Computed values

HSE06 gives Br1 Ce1 Cu6 O8 (Fm-3m) a theoretical band gap in one spin channel of 2.71 eV.